* monoclinic BiPd₂Ca₂ (C2/c): r²SCAN net moment 0.00 μB per atom
* antifluorite Rb2S (Fm-3m): PBE density 2.81 g/cm³, energy above competing phases -402 meV/atom, cohesive energy 2.55 eV/atom [measured: density 2.91 g/cm³ (293 K), cohesive energy 2.732 eV per atom (antifluorite)]
* tetragonal Fe₃Ta (P-4m2): r²SCAN density 11.03 g/cm³, energy above competing phases 1 meV/atom, cohesive energy 5.55 eV/atom, states at Fermi level 0.67 per eV per atom
* orthorhombic FeMn₂F₆ (Pnnm): r²SCAN+U density 4.01 g/cm³
* trigonal tin tungstate (P3₁21): PBE calculated least direct gap 2.83 eV [measured: SnWO4 (β (cubic), P213): band gap 2.7 eV (direct, approximate)]
* monoclinic VTi₂Li₃O₆ (C2/m): r²SCAN largest atomic moment 1.80 μB, magnetisation 0.00 T, size of the spin polarisation at Fermi level 0.0 %, lead of parallel spins over the best other order -99 meV per magnetic atom
* monoclinic HfMgGdLaO₆ (P2₁): r²SCAN energy of formation -3.61 eV per atom
* monoclinic PdSr₂Ge₂O₇ (C2/c), compare: mixture: PBEsol band gap in PBEsol 1.84 eV
* cubic V₃Sc₂Na₃O₁₂ (Ia-3d): r²SCAN energy of formation -2.89 eV per atom
* tetragonal FeKI₄ (P4/nbm): r²SCAN+rVV10 volume 41.1 Å³ per atom
* monoclinic ZnGd₂S₄ (P2₁): PBE density 5.46 g/cm³, cohesive energy 4.59 eV/atom
* Cs2LiYP2 (P-4m2): r²SCAN density 3.79 g/cm³, energy above competing phases -1 meV/atom, cohesive energy 3.25 eV/atom